Computed values

Q: What does MACE-MPA-0 (machine-learned potential) give for orthorhombic NiGe (Pnma) (+1.6% (010) biaxial strain)?
A: The lowest optical phonon frequency at Γ (imaginary shown as negative) is 98.75 1/cm.

Q: What does r2SCAN give for Al2TaHf (Cmmm) (constrained to the TiTaAl2 lattice) (remark: without LO-TO splitting)?
A: The highest phonon wavenumber at q = 0 (without LO–TO splitting) is 362 1/cm.

Q: What does r2SCAN+rVV10 give for Ti2ZrS5Se (P3m1)?
A: The volume per atom is 21.0 A^3/atom.

Task: estimate the r2SCAN result for Ba3OS2 (P-3m1) (ε_[1-100] = +1.6%, uniaxial).
Answer: lowest optical phonon frequency at Γ (imaginary shown as negative) 50.23 1/cm

Task: estimate the HSE06 result for Al6CuRu (Cmmm) (remark: doubtful: it includes the strain energy of another functional's geometry).
Answer: E_form -0.26 eV per atom

Task: estimate the LDA result for Ag2Ni3Ba (P6/mmm) (constrained to the BaPt3Ag2 lattice).
Answer: density of states N(E) averaged over approximately EF ± 0.2 eV 1.179 states/eV per atom and highest spin magnetic moment among all atomic sites 0.035 Bohr magnetons

Q: What does AM05 give for CsIBr2 (R-3m)?
A: The elastic modulus C13 is 4.82 GPa, the elastic modulus C33 is 21.41 GPa, the elastic modulus C44 is 4.24 GPa, the Poisson's ratio (Voigt–Reuss–Hill average) is 0.301, the longitudinal wave velocity of the polycrystalline aggregate is 2.030 km/s and the polycrystalline shear wave velocity is 1.082 km/s.

Q: What does PBEsol give for ScNa2BO4 (I-4)?
A: The Debye temperature from elastic wave velocities is 499.4 K.

Task: estimate the PBEsol result for CsLi2Sb (Pmmn).
Answer: CBM effective mass 0.24 m_e

Q: What does r2SCAN give for InAg5 (P2/m)?
A: The ω_max(Γ) of the simulation cell is 160.0 1/cm.

Task: estimate the HSE06 result for Mg2V2O7 (P-1) (-0.8% uniaxial strain along [100]).
Answer: computed minimum direct band gap 4.356 eV

Task: estimate the PBEsol result for SnRh (P6_3/mmc) (constrained to the RhBi lattice).
Answer: density of states N(E) averaged over approximately EF ± 0.2 eV 0.456 states/eV per atom and avg. Fermi velocity vF 6.684 10⁵ m/s

Task: estimate the AFQMC result for TlO3Cl (R3m).
Answer: atomisation energy per atom 2.644 eV per atom

Q: What does HSE06 give for In3As2 (R-3m)?
A: The density of states N(E) averaged over approximately EF ± 0.2 eV is 0.230 states/eV per atom.

Q: What does r2SCAN give for AlGa2In (P4/mmm)?
A: The volume per atom is 19.5 A^3/atom.

Q: What does PET-OMat-S (machine-learned potential) give for BaLi2Se2 (P-3m1)?
A: The G_VRH is 21.23 GPa, the Young's modulus (Voigt–Reuss–Hill average) is 52.50 GPa, the elastic modulus C11 is 55.30 GPa, the elastic modulus C12 is 17.61 GPa, the elastic modulus C13 is 21.20 GPa and the elastic modulus C33 is 70.85 GPa.

Q: What does r2SCAN give for SnInTi6 (Pm-3)?
A: The E_form is -0.25 eV per atom.

Task: estimate the PBEsol result for In2CuPdAu2 (C2).
Answer: E_form -0.20 eV per atom

Q: What does r2SCAN+D4 give for Ga2SiS (I-42d) (ε_[100] = +2%, uniaxial)?
A: The volume per atom is 21.4 A^3/atom.

Q: What does HLE16 give for Zn4SrS5 (C2/m) (remark: doubtful)?
A: The harmonic average of the effective mass of holes over crystal directions is 0.740 m_e.

Q: What does r2SCAN+D3(BJ)-ATM give for CdBa2TeO6 (R-3) (+2.4% (0001) biaxial strain)?
A: The lowest optical phonon frequency at Γ (imaginary shown as negative) is 79.39 1/cm, the ε∞ (isotropic average) is 4.163 and the direction-averaged n(0) is 2.041.

Task: estimate the PBEsol result for CuTa (P4/mmm).
Answer: density of states N(E) averaged over approximately EF ± 0.2 eV 0.838 states/eV per atom, avg. Fermi velocity vF 5.225 10⁵ m/s, intraband plasma frequency ωp (isotropic average) 7.195 eV, basal-plane Drude plasma energy ħω_p 8.073 eV, Drude plasma energy ħω_p along the c axis 4.995 eV and mean ρ0 × λ over crystal directions 6.021 10⁻¹⁶ Ω m²

Task: estimate the r2SCAN result for VCs2I3F (Immm) (ε_[010] = +2%, uniaxial).
Answer: net spin moment 0.43 μ_B/atom

Task: estimate the rVV10 result for PtI2Br2 (P2/m).
Answer: density of states N(E) averaged over approximately EF ± 0.2 eV 0.698 states/eV per atom, G_VRH 9.31 GPa, Young's modulus (Voigt–Reuss–Hill average) 25.18 GPa and Poisson's ratio (Voigt–Reuss–Hill average) 0.352

Task: estimate the HSE06 result for LaZnAl2Si (I4mm) (remark: doubtful: it includes the strain energy of another functional's geometry).
Answer: E_form -0.48 eV per atom

Task: estimate the PBEsol result for Sr2TaNO3 (Cmcm) (remark: without LO-TO splitting).
Answer: highest phonon wavenumber at q = 0 (without LO–TO splitting) 980 1/cm

Task: estimate the PET-OMat-S (machine-learned potential) result for B2AsN (P-4m2) (at p = 8 GPa) (remark: without LO-TO splitting).
Answer: highest phonon wavenumber at q = 0 (without LO–TO splitting) 835 1/cm

Q: What does PBEsol give for In2S2Te (I4_1md)?
A: The ε∞ (isotropic average) is 6.102 and the direction-averaged n(0) is 2.470.

Q: What does PET-OMat-S (machine-learned potential) give for LuPd2Ag (P4/mmm)?
A: The E_form is -0.77 eV per atom.

Q: What does HSE06 give for NaK2RbBr4 (P2/m)?
A: The polycrystalline shear wave velocity is 1.641 km/s and the Debye temperature from elastic wave velocities is 164.8 K.

Q: What does BEEF-vdW give for Ti4ZnCoN2 (Amm2) (+2.4% biaxial strain in the (010) plane, other dimensions held)?
A: The density of states N(E) averaged over approximately EF ± 0.2 eV is 0.647 states/eV per atom.

Task: estimate the PET-OMat-S (machine-learned potential) result for TlAl2Ir3Mn3Ta3 (Imm2) (-0.75% (001) biaxial strain).
Answer: energy difference ΔE with respect to the unstrained lattice 1.932 meV per atom and mean in-plane stress σ∥ (positive = tensile) -2.727 GPa